Computed values

- monoclinic TaWSi4 in #12, neutral missing Si atom (V_Si) (next to 5 Si, 2 Ta and 3 W), 36-atom cell: r2SCAN average DOS within approximately ±0.4 eV of the Fermi level 0.305 states/eV per atom
- rhombohedral InCu3O2 in #166, Mn on the In site (Mn_In), 1 in 4: PBE substitution energy E_sub 0.37 eV
- PdNiTe4 in C2/m, (010) surface, 8.0 Å film: PBE specific surface energy 0.54 J m⁻²
- orthorhombic ordered Hf0.5Zr0.5O2 in #59, (010)-oriented surface, 7.2 Å film: PBE average nearest-neighbour interatomic distance 2.023 Å, slab thickness between the outermost nuclei 5.717 Å, minimum interatomic distance 2.001 Å
- rhombohedral Ga3NO3 in #166, neutral missing N atom (V_N), 28-atom cell, from the pure elements: PBE E_f 3.11 eV
- VReSe4, 2D sheet: HSE06 calculated energy gap 1.49 eV
- hexagonal SrPtAs in #194, (11-20)-oriented surface, 8.6 Å film: PBE average DOS within approximately ±0.4 eV of the Fermi level 0.683 states/eV per atom
- orthorhombic GaTaO4 in #36: PBE cell volume per atom 13.0 Å³/atom
- FeCoNi in P2/m: PBE minimum interatomic distance 2.422 Å
- cubic Ta4Co2N in #227, neutral antisite Ta on the Co sublattice (Ta_Co), 28-atom cell, from the pure elements: r2SCAN (remark: doubtful: it includes the strain energy of another functional's geometry) E_f 1.78 eV
- tetragonal Mn3Co3Pt2 in #99: PBE (remark: not the ground state) average DOS within approximately ±0.4 eV of the Fermi level 1.074 states/eV per atom, near-EF spin polarization -28.45 %, largest single-site spin moment (m_max) 3.473 μ_B
- Li4Zn4AsP3 in P-43m, Al substituting for Zn, 1 in 8: LDA (remark: doubtful) substitution energy E_sub 0.83 eV
- hexagonal AlInO3 in #194, (10-10)-oriented surface, 8.5 Å film: PBE (remark: doubtful: it includes the strain energy of another functional's geometry) specific surface energy 0.85 J m⁻²
- cubic TiNbRu2 in #225, (110)-oriented surface, 4.4 Å film: r2SCAN specific surface energy 2.24 J m⁻²
- trigonal Ge2SbScSe5 in #156, 2D sheet, 1 layer: r2SCAN+rVV10 calculated Eg^dir 0.875 eV
- tetragonal MgPbTi2O6 in #107: PBEsol (remark: doubtful: the cell and its end members may not have kept one structure) enthalpy of mixing ΔH_mix from the P4mm end members PbTiO3 and MgTiO3 -0.004 meV per atom